Computed values

HfTi2C2N (space group I4mm), (110) surface, 6.6 Å film by DFT-HSE06 -> WF 3.44 eV